DFT results

BiSrBaBr (R-3m, No. 166)
functional: rev-vdW-DF2
Voigt–Reuss–Hill shear modulus: 10.40 GPa
E_Hill: 27.39 GPa
second-order elastic constant C11: 38.50 GPa
second-order elastic constant C12: 21.63 GPa
second-order elastic constant C13: 18.83 GPa
second-order elastic constant C33: 31.51 GPa

half-Heusler CoTiAs
functional: PBEsol
Voigt–Reuss–Hill shear modulus: 97.26 GPa
E_Hill: 247.3 GPa
second-order elastic constant C11: 303.1 GPa
second-order elastic constant C12: 118.6 GPa
second-order elastic constant C44: 100.8 GPa

Ga2ZnRh3 (P4/mmm, No. 123)
functional: PET-OMat-S (machine-learned potential)
Voigt–Reuss–Hill shear modulus: 79.94 GPa
E_Hill: 208.0 GPa
second-order elastic constant C11: 282.9 GPa
second-order elastic constant C12: 123.3 GPa
second-order elastic constant C13: 120.5 GPa
second-order elastic constant C33: 274.8 GPa

ordered W2Al0.75Ga0.25 (Immm, No. 71)
functional: PBEsol
Voigt–Reuss–Hill shear modulus: 94.83 GPa
E_Hill: 250.0 GPa
ω_max(Γ) of the simulation cell: 348.4 cm⁻¹
mixing enthalpy with respect to I4/mmm W2Al and I4/mmm W2Ga: -0.008 meV/atom
VRH Poisson's ratio: 0.318
aggregate compressional wave velocity V_P: 4.931 km s⁻¹

AgPdRhZr (Pmmm, No. 47)
functional: PET-OMat-S (machine-learned potential)
Voigt–Reuss–Hill shear modulus: 73.56 GPa
E_Hill: 191.5 GPa
VRH Poisson's ratio: 0.302
aggregate compressional wave velocity V_P: 5.036 km s⁻¹
speed of sound (shear waves, polycrystal): 2.684 km s⁻¹
θ_D from elastic constants: 349.9 K

TaV2C2 (R-3m)
functional: SevenNet-0 (machine-learned potential)
Voigt–Reuss–Hill shear modulus: 85.24 GPa
E_Hill: 227.6 GPa
second-order elastic constant C11: 346.9 GPa
second-order elastic constant C12: 152.5 GPa
second-order elastic constant C13: 178.5 GPa
second-order elastic constant C33: 362.1 GPa

Co2YP2 (I4/mmm, No. 139)
functional: SevenNet-l3i5 (machine-learned potential)
Voigt–Reuss–Hill shear modulus: 75.39 GPa
E_Hill: 194.1 GPa
second-order elastic constant C11: 282.1 GPa
second-order elastic constant C12: 93.83 GPa
second-order elastic constant C13: 104.9 GPa
second-order elastic constant C33: 206.0 GPa

Li2CaSi (F-43m)
functional: PBEsol
Voigt–Reuss–Hill shear modulus: 17.29 GPa
E_Hill: 44.88 GPa
second-order elastic constant C11: 53.41 GPa
second-order elastic constant C12: 28.69 GPa
second-order elastic constant C44: 21.66 GPa

WPt2Ni (I-4m2)
functional: EAM (force field)
remark: doubtful: it relaxed to a cell whose proportions differ from the given one's by over 8%
Voigt–Reuss–Hill shear modulus: 34.88 GPa
E_Hill: 99.44 GPa
second-order elastic constant C11: 264.5 GPa
second-order elastic constant C12: 203.5 GPa
second-order elastic constant C13: 221.1 GPa
second-order elastic constant C33: 219.0 GPa

NiCoIrTa (I-4m2, No. 119)
functional: MACE-MPA-0 (machine-learned potential)
Voigt–Reuss–Hill shear modulus: 105.6 GPa
E_Hill: 277.1 GPa
second-order elastic constant C11: 338.1 GPa
second-order elastic constant C12: 208.7 GPa
second-order elastic constant C13: 190.6 GPa
second-order elastic constant C33: 359.1 GPa

ZrSi5N8 (F-43m, No. 216)
functional: PET-OMat-S (machine-learned potential)
Voigt–Reuss–Hill shear modulus: 106.0 GPa
E_Hill: 281.1 GPa
ω_max(Γ) of the simulation cell: 1036 cm⁻¹
mixing enthalpy with respect to Fd-3m Si3N4 and Fd-3m Zr3N4: 184.3 meV/atom
VRH Poisson's ratio: 0.326
aggregate compressional wave velocity V_P: 9.732 km s⁻¹

ordered InTe0.25Se0.25S0.5 (R3m, No. 160)
functional: PET-MAD-S 1.6+D3(BJ) (machine-learned potential)
Voigt–Reuss–Hill shear modulus: 15.77 GPa
E_Hill: 40.25 GPa
second-order elastic constant C11: 68.15 GPa
second-order elastic constant C12: 23.25 GPa
second-order elastic constant C13: 14.25 GPa
second-order elastic constant C33: 41.29 GPa